{"formula": "HfTaW2Si2", "sg": "Fmm2", "case": "Ti substituting for W, 25% Ti", "xc": "vdW-DF2", "density of states within about 0.4 eV of the Fermi level [states/eV per atom]": 0.661}
{"formula": "delta-Al3Ni2", "xc": "N12", "density of states within about 0.4 eV of the Fermi level [states/eV per atom]": 0.294}
{"formula": "D019 Ti3Sn", "sg": "P63/mmc", "case": "Pb substituting for Sn, 16.7% Pb", "xc": "BLYP", "density of states within about 0.4 eV of the Fermi level [states/eV per atom]": 1.281}
{"formula": "Ba-Cu-Au-Zn compound Ba4CuAu2Zn", "sg": "Cm", "xc": "DFT-LDA", "density of states within about 0.4 eV of the Fermi level [states/eV per atom]": 0.754}
{"formula": "hafnium tantalum selenide Hf4TaSe10", "sg": "P-3m1", "case": "substitutional bismuth on the hafnium site (BiHf) (site 1 of 2), 25% Bi", "xc": "r²SCAN+rVV10", "density of states within about 0.4 eV of the Fermi level [states/eV per atom]": 0.281}
{"formula": "Ti-Nb-Co-Pt compound Ti2NbCo6Pt3", "sg": "Pm", "case": "substitutional copper on the platinum site (CuPt) (next to 8 Co, 2 Nb and 2 Ti), 1 in 6", "xc": "SOGGA11", "density of states within about 0.4 eV of the Fermi level [states/eV per atom]": 0.972, "spin polarisation near the Fermi level [%]": -23.05, "net spin moment of the cell [μB]": 5.183, "largest spin moment on one atom [μB]": 0.712}
{"formula": "Ag-Al compound Ag7Al", "sg": "P-1", "case": "neutral interstitial boron (B_{i}), 24-atom cell", "xc": "HSE06 hybrid DFT", "density of states within about 0.4 eV of the Fermi level [states/eV per atom]": 0.214}
{"formula": "Sc4TeSe3", "sg": "Pmmm", "case": "neutral Sc vacancy (site 3 of 3), 32-atom cell", "xc": "r2SCAN meta-GGA", "density of states within about 0.4 eV of the Fermi level [states/eV per atom]": 0.596}
{"formula": "In4N3P", "sg": "P3m1", "case": "substitutional cadmium on the indium site (CdIn) (site 2 of 4), 1 in 16", "xc": "HSE06 hybrid DFT", "density of states within about 0.4 eV of the Fermi level [states/eV per atom]": 0.064}
{"formula": "scandium cobalt arsenide Sc2CoAs", "sg": "Amm2", "xc": "r²SCAN+rVV10", "density of states within about 0.4 eV of the Fermi level [states/eV per atom]": 0.679}
{"formula": "Zr-V-Al compound Zr2V3Al", "sg": "R-3m", "case": "substitutional tin on the aluminum site (Sn_{Al}), 1 in 4", "xc": "GAM", "density of states within about 0.4 eV of the Fermi level [states/eV per atom]": 1.632}
{"formula": "zirconium telluride ZrTe2", "sg": "P6_3mc", "case": "substitutional antimony on the tellurium site (SbTe) (site 2 of 2), 1 in 16", "xc": "rev-vdW-DF2", "remark": "doubtful: the average over energy may be far from the value at the Fermi level itself, and can even change the other way", "density of states within about 0.4 eV of the Fermi level [states/eV per atom]": 0.367}
{"formula": "Sn2Pt3S2Se8", "sg": "P3m1", "case": "Br substituting for S (next to 3 Pt), 1 in 6", "xc": "HSE06+D3(BJ)", "remark": "doubtful: a missing or small moment may come from starting with too little spin, or none", "density of states within about 0.4 eV of the Fermi level [states/eV per atom]": 0.179}
{"formula": "Ca-Y-Pt compound CaYPt2", "sg": "Fm-3m", "case": "substitutional aluminum on the platinum site (AlPt), 1 in 16", "xc": "r²SCAN+SOC", "density of states within about 0.4 eV of the Fermi level [states/eV per atom]": 0.456}
{"formula": "BaMg4In8", "sg": "C2/m", "xc": "MS-B86bl", "density of states within about 0.4 eV of the Fermi level [states/eV per atom]": 0.392}
{"formula": "Sc-Zn-Ga-Al compound ScZnGaAl", "sg": "Pmmm", "case": "neutral aluminum-on-gallium antisite defect (AlGa), 32-atom cell", "xc": "r²SCAN+SOC", "density of states within about 0.4 eV of the Fermi level [states/eV per atom]": 0.295}
{"formula": "Ge3Si7C2", "sg": "P3m1", "case": "neutral C interstitial, 36-atom cell", "xc": "GFN1-xTB (tight binding)", "remark": "doubtful: the cells may differ in a second way, such as a distortion that only some of them made, so their differences needn't come from the stated change", "density of states within about 0.4 eV of the Fermi level [states/eV per atom]": 0.191}
{"formula": "zirconium copper sulfide Zr2CuS4", "sg": "I4_1/amd", "case": "substitutional cadmium on the copper site (CdCu), 1 in 4", "xc": "DFT (PBEsol)", "density of states within about 0.4 eV of the Fermi level [states/eV per atom]": 0.404}
{"formula": "Sb3Te2", "sg": "R-3m", "case": "substitutional iodine on the tellurium site (ITe), 1 in 26", "xc": "r²SCAN-L", "density of states within about 0.4 eV of the Fermi level [states/eV per atom]": 0.505}
{"formula": "Mg-Sc-Ni compound MgSc3Ni8", "sg": "Cm", "case": "substitutional cobalt on the nickel site (CoNi) (site 1 of 4), 1 in 24", "xc": "HSE06 hybrid DFT", "remark": "doubtful: the cells may be in different spin or electronic states, so their differences needn't come from the stated change", "density of states within about 0.4 eV of the Fermi level [states/eV per atom]": 0.436}
{"formula": "Sc8C3Se3O", "sg": "R-3m", "case": "substitutional boron on the carbon site (BC), 1 in 6", "xc": "DFT (PBEsol)", "density of states within about 0.4 eV of the Fermi level [states/eV per atom]": 0.410}
{"formula": "Ta-Nb compound Ta2Nb5", "sg": "I4/mmm", "case": "neutral tantalum-site vacancy (VTa), 35-atom cell", "xc": "HSE06 hybrid DFT", "density of states within about 0.4 eV of the Fermi level [states/eV per atom]": 1.112}
{"formula": "La-Sn-Bi compound La6SnBi", "sg": "P4/mmm", "xc": "HSE06 hybrid DFT", "density of states within about 0.4 eV of the Fermi level [states/eV per atom]": 1.036}
{"formula": "Ta8CuAuGa2", "sg": "P422", "xc": "DFT (PBEsol)", "density of states within about 0.4 eV of the Fermi level [states/eV per atom]": 0.664}
{"formula": "ScAlGeSe", "sg": "I-4m2", "xc": "TM", "density of states within about 0.4 eV of the Fermi level [states/eV per atom]": 0.368, "energy of mixing from Sc2GeSe and Al2GeSe in the P4/mmm structure [meV/atom]": 98.70}
{"formula": "Mg-Sn compound Mg5Sn2", "sg": "Ibam", "xc": "HSE06 hybrid DFT", "density of states within about 0.4 eV of the Fermi level [states/eV per atom]": 0.340}
{"formula": "Ru8GeSi7", "sg": "P4/mmm", "case": "substitutional antimony on the silicon site (SbSi) (site 5 of 5), 14.3% Sb", "xc": "DFT-LDA", "density of states within about 0.4 eV of the Fermi level [states/eV per atom]": 0.280}
{"formula": "Zr-Mo-Pd-Rh compound Zr9Mo3PdRh5", "sg": "P312", "case": "far pair", "xc": "HSE06 hybrid DFT", "density of states within about 0.4 eV of the Fermi level [states/eV per atom]": 0.439}
{"formula": "omega-phase Ti", "case": "substitutional bismuth (BiTi) (11-fold site), 1 in 36", "xc": "HSE06 hybrid DFT", "density of states within about 0.4 eV of the Fermi level [states/eV per atom]": 0.671}
{"formula": "zirconium iron copper phosphide Zr3Fe2Cu2P4", "sg": "P-3m1", "case": "substitutional tantalum on the zirconium site (TaZr) (next to 6 Cu and 6 P), 1 in 9", "xc": "r2SCAN meta-GGA", "density of states within about 0.4 eV of the Fermi level [states/eV per atom]": 0.456}
{"formula": "rhodium telluride Rh5Te8", "sg": "P-3m1", "xc": "revTPSS", "density of states within about 0.4 eV of the Fermi level [states/eV per atom]": 0.556}
{"formula": "Sc-Pt-Al compound ScPt6Al", "sg": "P4/mmm", "xc": "DFT (PBEsol)", "density of states within about 0.4 eV of the Fermi level [states/eV per atom]": 0.550}